Computed values

* rhodium at the Σ11 (332)[1-10] symmetric tilt boundary of body-centered cubic Mo, substituting for Mo 0.7 Å from the boundary plane, one solute atom per 0.93 nm²: r²SCAN (remark: this method missed its lab check) solute segregation energy, referenced to a substitutional site in bulk Mo (negative values favour segregation) -1.63 eV